Q: What does DFT-r2SCAN give for a Si dangling bond (backed by three C) with N in place of the Si near the interface of SiO2 on the polar faces of 4H-SiC (model 2) (0.8 Å into the 4H-SiC from interface 1, the Si face, (0001), of 4H-SiC against SiO2) (remark: one site in one model; not checked against measurements)?
A: The passivation reaction energy (negative if exothermic) exchanging atoms with N2 molecules and Si (Fermi level at mid-gap of 4H-SiC) is 2.82 eV.